Simulation summary

| formula | symmetry | method | remark | lowest photon energy with direct absorption coefficient α_dir ≥ 1 μm⁻¹ [eV] | calculated absorption onset relative to the band gap [eV] | lowest photon energy with direct absorption coefficient α_dir ≥ 10 μm⁻¹ [eV] | direct-transition absorption coefficient α(589 nm) [per μm] | photovoltaic efficiency limit of a 0.5 μm film from direct optical transitions [%] |
|---|---|---|---|---|---|---|---|---|
| K2LiFeH6 | #164 | r2SCAN shifted to the HSE06 gap | - | 4.31 | 0.81 | 6.73 | 0.00 | 0.1 |
| Cs2KLuF6 | #87 | r2SCAN shifted to the HSE06 gap | - | 8.79 | 0.26 | 10.42 | 0.00 | 0.0 |
| Ba4SnF10 | #87 | r2SCAN shifted to the HSE06 gap | - | 6.16 | 0.16 | 6.17 | 0.00 | 0.0 |
| CuC2O4·3H2O | Pcca | r2SCAN+rVV10 shifted to the HSE06 gap | - | 3.91 | 0.01 | 3.92 | 0.00 | 0.1 |
| SiI3 | R-3 | r2SCAN+rVV10 shifted to the HSE06 gap | - | 3.85 | 0.16 | 4.06 | 0.00 | 0.2 |
| Bi3FeCr2O12 | #15 | r2SCAN+U shifted to the HSE06 gap | - | 2.84 | 0.01 | 2.92 | 0.00 | 6.4 |
| Sr2CeUO6 | #14 | r2SCAN+U shifted to the HSE06 gap | - | 3.23 | 0.41 | 6.31 | 0.00 | 1.4 |
| Cs4Ce3NdS8 | #166 | r2SCAN+rVV10 shifted to the HSE06 gap | 4f levels left out | 2.90 | 0.11 | 5.21 | 0.00 | 5.0 |
| Rb2IF5 | P-1 | r2SCAN shifted to the HSE06 gap | - | 4.86 | 0.15 | 6.51 | 0.00 | 0.0 |
| RbUO2(AsO4) | #15 | r2SCAN shifted to the HSE06 gap | - | 4.82 | 0.33 | 5.26 | 0.00 | 0.0 |
| C7H15N3O6 | P1 | r2SCAN+rVV10 shifted to the HSE06 gap | - | 6.34 | 0.03 | 6.51 | 0.00 | 0.0 |
| Cs(C2HO4)(C2H2O4)·2H2O | #2 | r2SCAN+rVV10 shifted to the HSE06 gap | - | 5.14 | 0.27 | 6.35 | 0.00 | 0.0 |